Calculations on ordered Ta<sub>0.5</sub>Nb<sub>0.5</sub>RuCu<sub>2</sub> [Pmm2] (-2% strain applied along the [001] axis) with PBEsol yield a density of states within about 0.2 eV of the Fermi energy of 0.656 states/eV per atom, an E(ε) − E(0) of 2.133 meV atom⁻¹ and a σ (uniaxial, tension positive) of -2.594 GPa.
Calculations on Cd<sub>2</sub>LaPt [Cmcm] with BEEF-vdW yield a density of states within about 0.2 eV of the Fermi energy of 0.462 states/eV per atom.
With BLYP, we obtain for Ba<sub>2</sub>Al<sub>2</sub>P<sub>2</sub>O [I4/mmm] a density of states within about 0.2 eV of the Fermi energy of 0.322 states/eV per atom.
Calculations on ordered Ta<sub>1.5</sub>Nb<sub>1.5</sub>W [Imm2] (at p = 4 GPa) with MVS yield a density of states within about 0.2 eV of the Fermi energy of 0.984 states/eV per atom.
With PBEsol, we obtain for In<sub>3</sub>AlN<sub>3</sub>Sb [Pm] (lattice parameters set to Ga<sub>3</sub>AlN<sub>3</sub>Sb values) a density of states within about 0.2 eV of the Fermi energy of 0.236 states/eV per atom.
Calculations on Ca2MgNi4Al3 [P-4m2] with LDA yield a density of states within about 0.2 eV of the Fermi energy of 0.533 states/eV per atom.
With rev-vdW-DF2, we obtain for ZrPd6Bi [P4/mmm] a density of states within about 0.2 eV of the Fermi energy of 0.449 states/eV per atom.
Calculations on Hf3AuN [Pm-3m] (-2% biaxial strain in the (110) plane) with OFR2 yield a density of states within about 0.2 eV of the Fermi energy of 0.551 states/eV per atom, an E(ε) − E(0) of 13.75 meV atom⁻¹ and a mean in-plane stress σ<sub>∥</sub> (positive = tensile) of -6.823 GPa.
With LDA, we obtain for K<sub>2</sub>TaBr<sub>6</sub> [Fm-3m] (biaxial ε<sub>∥</sub> = +1.5%, (001) plane) a density of states within about 0.2 eV of the Fermi energy of 0.941 states/eV per atom.
With MGGAC, we obtain for vanadium disilicide (VSi<sub>2</sub>) [Fm-3m] a density of states within about 0.2 eV of the Fermi energy of 0.773 states/eV per atom, a Fermi velocity averaged over the Fermi surface of 4.833 10⁵ m/s, a degree of spin polarisation around E<sub>F</sub> of 55.39 % and a largest on-site spin moment of 2.049 Bohr magnetons.
Calculations on Ru<sub>3</sub>CuAl<sub>4</sub> [Cmmm] with HSE06 yield a density of states within about 0.2 eV of the Fermi energy of 0.176 states/eV per atom.
With r2SCAN, we obtain for Ta2Ru5Co [P4/mmm] a density of states within about 0.2 eV of the Fermi energy of 1.083 states/eV per atom.